DFT results

formula  system  theory  remark  electron affinity (from the bulk band edge, mean of both faces) [eV]
t-HfO₂ (110) slab in vacuum (P42/nmc, 6 cation layers)  Miller indices refer to a 3.6 × 3.6 × 5.2 Å cell, 2 O per 26 Å² cell on each surface replaced by 2 F each  r2SCAN+rVV10  not checked against measurements; it may have no barrier to the lower form; only metastable; the k-mesh can miss a band edge  3.13
slab model of the monoclinic ZrO₂ (111) surface (P21/c, free-standing, 5 cation layers)  each face losing 1 O per 49 Å² and gaining 2 F for every O lost  one-shot HSE06 on r2SCAN+rVV10 orbitals and geometries  not checked against measurements; the k-mesh can miss a band edge  3.34
slab model of the monoclinic Hf₀.₅Zr₀.₅O₂ (-111) surface (P21/c, free-standing, 5 cation layers)  ordering: alternating Hf/Zr planes, cell: 2×1, adsorbates: none  r2SCAN+rVV10  not checked against measurements; the k-mesh can miss a band edge  2.94